DFT results

When the (11-20) surface of LaAu2ZnAl2 (space group P-3m1) (4.4 Å film) is calculated with HSE06, the work function φ is 4.2 eV.

We ran HISS+SOC on a (110) slab of lanthanum rhodium germanide (LaRhGe) (space group I41md) (d_slab = 7.6 Å) and found that its work function φ is 3.5 eV.